Calculated properties

With r²SCAN+U, we obtain for orthorhombic Na3PuO4(OH)2 in Fdd2, orthorhombic an other spins edge below the valence band top of 0.14 eV and an other spins edge above the conduction band bottom of 0.13 eV.
With DFT (r2SCAN), we obtain for tetragonal Ba2Au3Al4Si in P-4m2, tetragonal a unscreened plasma energy of free electrons of 4.02 eV, a least unscreened plasma energy over polarisations of 2.21 eV, a lowest plasmon of 11.63 eV, a plasmonic quality −ε1/ε2 at 633 nm of 0.27, a sunlight absorbed by an opaque piece of 38 % and a daylight through a 10 nm film of 28 %.
Calculations on trigonal Sr3TeS2 in P-3m1, trigonal with r²SCAN+rVV10 yield a gap slope with pressure of -59.9 meV/GPa, a theoretical gap slope with log volume of 2.82 eV, a theoretical least direct gap slope with log volume of 2.11 eV and a hydrostatic bulk modulus of 47.2 GPa.
Calculations on cubic Ba4CrPa3O12 in Im-3m, cubic with DFT (r2SCAN) yield a bulk modulus of 133 GPa.
Calculations on triclinic CsPt(SO4)2 in P-1, triclinic with DFT (r2SCAN) yield an electrons per atom (filled shells, O 2p) of 4.8 and a band centre from the valence band top (filled shells, O 2p) of -3.53 eV.
Calculations on Bi2MgTe4 in R-3m with r²SCAN+rVV10 yield an energy of formation of -0.5 eV per atom.
Calculations on tetragonal Sr3BN3 in P4/mmm, tetragonal with DFT (r2SCAN) yield an elastic constant (C11) of 138 GPa, an elastic constant (C12) of 36.8 GPa, an elastic constant (C13) of 41.3 GPa, an elastic constant (C33) of 135 GPa, an elastic constant (C44) of 4.7 GPa and an elastic constant (C66) of 51.8 GPa.
With hybrid DFT (HSE06), we obtain for hexagonal Tm2NiAs2 in P63/mmc, hexagonal (remark: 4f levels left out) a theoretical band gap of 0.0 eV.